First-principles data

Within EAM (force field), TiMo₃ [#166] (-3% biaxial strain in the (11-20) plane) is found to have an E(ε) − E(0) of 37.55 meV atom⁻¹ and an average in-plane stress (σxx + σyy)/2 (tensile > 0) of -13.27 GPa.

cinnabar (HgS) (-0.75% biaxial strain in the (11-20) plane) was studied in SevenNet-0+D3(BJ) (machine-learned potential), where its E(ε) − E(0) equals 0.433 meV atom⁻¹ and its average in-plane stress (σxx + σyy)/2 (tensile > 0) equals -0.391 GPa.

TaNb₂Mo₃ [#10] (-0.5% biaxial strain in the (001) plane) was studied in PET-MAD-S 1.6 (machine-learned potential), where its E(ε) − E(0) equals 0.551 meV atom⁻¹ and its average in-plane stress (σxx + σyy)/2 (tensile > 0) equals -1.060 GPa.

Ti₂Cr₂N₃ [#139] (+2.25% shear strain between [110] and [001]) was studied in MACE-MPA-0 (machine-learned potential), where its E(ε) − E(0) equals 1.326 meV atom⁻¹ and its τ equals 1.946 GPa.